First-principles data

At the PBEsol level, BaYPdNiO5 (space group P4mm) shows a reflectivity at 589 nm of 45.08 %, a refractive index at a wavelength of 589 nm of 1.944, an extinction coefficient k at 589 nm of 2.343, a refractive index at a wavelength of 193 nm of 2.000 and an extinction coefficient k at 193 nm of 1.000. At the r²SCAN level, ordered Hf$_{0.5}$Zr$_{0.5}$NbO$_4$ (space group Cm, no. 8) shows a formation energy per atom of -3.27 eV/atom. At the CHGNet 0.3.0 (machine-learned potential) level, AuCu$_5$Co$_4$Hf$_6$ (space group Amm2, no. 38) (uniaxial strain ε = -1.6% along [001]) shows a V/N of 15.8 A^3/atom. According to DD-RSH-CAM, orthorhombic antimony selenide (space group Pnma, no. 62) has a calculated min. direct gap of 1.370 eV. When it is measured, the smallest direct gap is 1.17 eV (orthorhombic, 298 K). According to SevenNet-0+D3(BJ) (machine-learned potential), Al$_2$In$_4$P$_5$As (space group P3m1, no. 156) has a formation energy per atom of -0.28 eV/atom. At the r²SCAN level, Sr4Ni3P (space group Pmm2) shows a density of states within about 0.2 eV of the Fermi energy of 0.507 states/eV per atom. According to HSE06+D3(BJ), W$_2$TaS$_4$Se$_2$ (space group P3m1, no. 156) (under biaxial strain of +1.5% in the (0001) plane) has a density of states within about 0.2 eV of the Fermi energy of 0.173 states/eV per atom. According to LDA, Ba3HfZr2As6 (space group C2/m) has a calculated band gap of 0.00 eV. At the r²SCAN level, GaCo$_9$Sc$_2$ (space group P4/mmm, no. 123) shows a net spin moment of 0.98 μB per atom. At the rVV10 level, C$_6$BrI$_2$N$_3$O$_6$ (space group C2, no. 5) shows a formation energy per atom of -0.04 eV/atom. At the r²SCAN level, SnAlAu$_2$Ba (space group P4/nmm, no. 129) (at a pressure of 2 GPa) shows a relative change in volume ΔV/V$_0$ of -2.732 %. According to r²SCAN, GaAu$_2$AsSe$_4$ (space group I-4, no. 82) has a conduction-band effective mass of 0.28 mₑ.